DFT results

vdW-DF-C09 predicts that N replacing O (N_O) (next to 4 Zn) in Zn7MgO8 in I-42m, #121 (on 1 of 16 sublattice sites) has a computed gap between filled and empty levels of 0.000 eV.

r2SCAN0 gives Te substituting for Cl in LiAgCl2 in P-4m2 (1 in 16) a computed gap between filled and empty levels of 2.471 eV, a net spin moment of the cell of 1 μB and a largest spin moment on one atom of 0.447 μB.

r2SCAN-L predicts that Pt3MnO6 in Cmmm, #65 (remark: not the ground state) has a computed gap between filled and empty levels of 0.000 eV.

TM predicts that Te substituting for Ge (site 2 of 2) in Ge in P43212 (8.33% Te) has a computed gap between filled and empty levels of 0.000 eV.

PBEsol+D3(BJ) predicts that a neutral N-on-P antisite defect (N_P) (site 1 of 2) in Ga7N2P2As3 in P1, #1 (28-atom supercell) has a computed gap between filled and empty levels of 0.044 eV.

r²SCAN predicts that Cr substituting for Ge in CaB2GeO6 in R-3 (1 in 4) has a computed gap between filled and empty levels of 0.672 eV.

B3LYP gives Fe replacing Mg (Fe_Mg) in Ta2MgO6 in P4_2/mnm, #136 (on 1 of 4 sublattice sites) a computed gap between filled and empty levels of 2.762 eV, a net spin moment of the cell of 4 μB and a largest spin moment on one atom of 3.583 μB.

r²SCAN predicts that Y substituting for Ru in SrRu2O6 in P-31m (25% Y) has a computed gap between filled and empty levels of 0.000 eV.

BEEF-vdW gives Zn replacing Al (Zn_Al) (next to 2 P and 2 Sb) in Al2Ga6P7Sb in P1, #1 (on 1 of 4 sublattice sites) a computed gap between filled and empty levels of 0.000 eV.

DD-RSH-CAM gives Bi replacing Te (Bi_Te) in Cd2Mg2Se3Te in R3m, #160 (on 1 of 4 sublattice sites) a computed gap between filled and empty levels of 0.000 eV.

r²SCAN gives P substituting for Te (next to 6 Ge) in SnGe3STe3 in Pm (1 in 12) a computed gap between filled and empty levels of 0.000 eV.

DD-RSH-CAM predicts that S replacing Cl (S_Cl) in LuH2O2Cl in Pnma, #62 (on 1 of 8 sublattice sites) has a computed gap between filled and empty levels of 3.503 eV, a net spin moment of the cell of 1 μB and a largest spin moment on one atom of 0.691 μB.

PBEsol predicts that In replacing Ga (In_Ga) (site 3 of 4) in Ga4B3As7 in Cm, #8 (on 1 of 12 sublattice sites) has a computed gap between filled and empty levels of 0.048 eV.

vdW-DF2 gives GaIn3Sb4 in Cm, #8 a computed gap between filled and empty levels of 0.000 eV.

PBEsol gives As substituting for Si in LiAlSi in F-43m (1 in 16) a computed gap between filled and empty levels of 0.000 eV.

HSE06 gives Bi replacing Pb (Bi_Pb) in PbSe2 in I4/mcm, #140 (on 1 of 8 sublattice sites) a computed gap between filled and empty levels of 0.000 eV.